orthorhombic Cu3 Si2 Sr1 (Cmcm, No. 63) was studied in r2SCAN, where its magnetic moment per atom equals 0.00 μB per atom. RbSn3 (P63/mmc) was studied in r2SCAN+rVV10, where its atomic volume equals 34.9 Å^3/atom. Within r2SCAN, the (301) surface of Dy2Ir2Sn (P4/mbm) (remark: perhaps lowered by a distortion) is found to have a specific surface energy of 1.19 J/m². Within RPA, on RPBE's structures, the (001) surface of Dy2ThSi4 (Immm) (sites: 2) is found to have a CO adsorption energy (RPA) of -0.74 eV. K4NiO4 (P42/nmc) was studied in r2SCAN, where its magnetic moment per atom equals 0.00 μB per atom. The F_i defect in tetragonal Rb2 S4 U1 (I4/mmm, No. 139) was studied in the study of a defect (r2SCAN+rVV10, against HSE06's band edges), where its formation energy of the defect with the Fermi level at mid-gap, under growth conditions that favour it equals 0.86 eV and its formation energy of the interstitial with the Fermi level at midgap, referenced to the pure element equals -2.98 eV. Within r2SCAN, the dilute limit of O doping in orthorhombic Hf1 N6 Ti4 (Cmcm, No. 63) is found to have a heat of solution of oxygen on the nitrogen sublattice of -3.13 eV, an enthalpy of solution of O substituting for N at the solubility limit of 0.48 eV and a volume change per O atom substituting for N of -0.9 Å3. The (0001) surface of trigonal Se1 Ta2 (P-3m1, No. 164) was studied in vdW-DF-cx, where its vacuum work function equals 5.20 eV. Within r2SCAN, the (01-18) surface of rhombohedral S3 Sb1 Sc4 (R-3m, No. 166) (slab: large) is found to have a r2SCAN-calculated adsorption energy E_ads for OH of -1.63 eV, a r2SCAN-calculated adsorption energy E_ads for OOH of 1.89 eV and a ΔE_ad(OH) − ΔE_ad(OOH) from DFT with r²SCAN of -3.52 eV. Within r2SCAN, the (10-11) surface of trigonal As2 Mg2 Sr1 (P-3m1, No. 164) is found to have an ionization potential (IP) of 3.94 eV. Within r2SCAN, CaLaCrVO6 (Pc) is found to have a B_0 of 192 GPa. Within LDA, the (10-17) surface of rhombohedral Bi3 Te4 (R-3m, No. 166) is found to have a vacuum work function of 4.34 eV.